Simulation summary

crystal  symmetry  system  method  result
AgAu2Sn  No. 36  -  r²SCAN  E_form 0.0 eV/atom
MgHfPtZn  No. 216  neutral Hf-on-Mg antisite defect, 32-atom cell, from the pure elements  r²SCAN  defect formation energy 0.2 eV
Zr4NbC4  No. 87  (001) slab, 7.0 Å film  r²SCAN  vacuum work function 3.6 eV
Ta2NbCN2  No. 8  neutral vacant Ta site (site 3 of 4), 36-atom cell, from the pure elements  GGA-PBEsol  defect formation energy 4.3 eV
IrNiPd4  No. 38  -  r²SCAN  volume per atom 14 Å³/atom
RbKCdO2  I4mm  (110) surface, 5.6 Å film  HSE  calculated band gap Eg 3.1 eV
Sr2ZnPAs  No. 36  (110) slab, 16.3 Å film  HISS  E_vac − E_VBM 3.1 eV
Sc2Rh5B2Si  P4/mbm  Sb substituting for Si, 1 in 4  r²SCAN  density of electronic states g(E) within roughly 0.4 eV on either side of the Fermi level 0.248 states/eV per atom